DFT results

[ωB97M-V//r²SCAN+rVV10 with a CCSD(T) cluster correction] methylated amorphous SiO2 with 2.8 Si-CH3/nm² and 1.4 OH/nm² (model of SiOCH), reaction O-H* + B2H6 → O-BH2* + BH3* + H2 (with further changes of bonds), simulation cell cross-section 1.45 nm² (remark: not checked against measurements; one patch of a glass that a learned potential made; other bonds change too; the slab may have a lower form): reaction energy (from the separated reactants to the adsorbed products) = 0.05 eV, reaction energy (from the separated reactants to the separated products) = 0.21 eV, desorption energy of the gaseous product = 0.16 eV
[HSE06-D3(BJ)//r²SCAN+rVV10] otherwise clean Si0.5Ge0.5(001)-(2×1) strained to the Si lattice constant (−2.0%), reaction SiH2CH3* → SiH(CH3)* + H* (decomposition of an adsorbed fragment; the group's H moves to a surface Si atom that is three or more bonds from its site, and its Si atom bonds to a surface Ge atom that is two bonds from its site) at the two atoms of one dimer (Si-SiH2CH3 and Si-H), periodic surface cell, 2.36 nm² (remark: not checked against measurements; a state with two lone dangling bonds may have a lower, spin-polarized form; one random arrangement of the alloy): reaction energy = -0.14 eV